SbB$_{3}$O$_{6}$ in C2 by G0W0 from r2SCAN (with r2SCAN's spin-orbit coupling added) => theoretical least direct gap by G0W0 with spin-orbit coupling 7.07 eV, theoretical excess of the least direct gap over the band gap by G0W0 with spin-orbit coupling 0.54 eV
HgGeS in P21/m by G0W0 from r2SCAN (with r2SCAN's spin-orbit coupling added) => theoretical least direct gap by G0W0 with spin-orbit coupling 1.69 eV, theoretical excess of the least direct gap over the band gap by G0W0 with spin-orbit coupling 0.93 eV
Mg2InSbTe2 in P3m1 by G0W0 from r2SCAN (with r2SCAN's spin-orbit coupling added) => theoretical least direct gap by G0W0 with spin-orbit coupling 1.38 eV, theoretical excess of the least direct gap over the band gap by G0W0 with spin-orbit coupling 0.00 eV
RbGeSbO$_{5}$ in Pna2$_{1}$ by G0W0 from r2SCAN (with r2SCAN's spin-orbit coupling added) => theoretical least direct gap by G0W0 with spin-orbit coupling 5.27 eV, theoretical excess of the least direct gap over the band gap by G0W0 with spin-orbit coupling 0.00 eV
AlGeO$_{3}$ in P$\bar{3}$ by G0W0 from r2SCAN (with r2SCAN's spin-orbit coupling added) => theoretical least direct gap by G0W0 with spin-orbit coupling 5.87 eV, theoretical excess of the least direct gap over the band gap by G0W0 with spin-orbit coupling 0.06 eV
SnBaTl$_{2}$Te$_{4}$ in P$\bar{4}$2$_{1}$c by G0W0 from r2SCAN (with r2SCAN's spin-orbit coupling added) => theoretical least direct gap by G0W0 with spin-orbit coupling 1.29 eV, theoretical excess of the least direct gap over the band gap by G0W0 with spin-orbit coupling 0.36 eV
WO3 in R-3c by G0W0 from r2SCAN (with r2SCAN's spin-orbit coupling added) => theoretical least direct gap by G0W0 with spin-orbit coupling 1.87 eV, theoretical excess of the least direct gap over the band gap by G0W0 with spin-orbit coupling 0.03 eV
LaTa2O5N in P21 by G0W0 from r2SCAN (with r2SCAN's spin-orbit coupling added) => theoretical least direct gap by G0W0 with spin-orbit coupling 4.11 eV, theoretical excess of the least direct gap over the band gap by G0W0 with spin-orbit coupling 0.14 eV
weberite Ca$_{2}$Sb$_{2}$O$_{7}$ by G0W0 from r2SCAN (with r2SCAN's spin-orbit coupling added) => theoretical least direct gap by G0W0 with spin-orbit coupling 4.94 eV, theoretical excess of the least direct gap over the band gap by G0W0 with spin-orbit coupling 0.29 eV
Ga$_{2}$GeTe in Pmc2$_{1}$ by G0W0 from r2SCAN (with r2SCAN's spin-orbit coupling added) => theoretical least direct gap by G0W0 with spin-orbit coupling 1.03 eV, theoretical excess of the least direct gap over the band gap by G0W0 with spin-orbit coupling 0.16 eV
lithium niobite (NbLiO$_{2}$) by G0W0 from r2SCAN (with r2SCAN's spin-orbit coupling added) => theoretical least direct gap by G0W0 with spin-orbit coupling 2.39 eV, theoretical excess of the least direct gap over the band gap by G0W0 with spin-orbit coupling 0.00 eV
SnHgCs$_{2}$Te$_{4}$ in I$\bar{4}$2m by G0W0 from r2SCAN (with r2SCAN's spin-orbit coupling added) => theoretical least direct gap by G0W0 with spin-orbit coupling 2.08 eV, theoretical excess of the least direct gap over the band gap by G0W0 with spin-orbit coupling 0.59 eV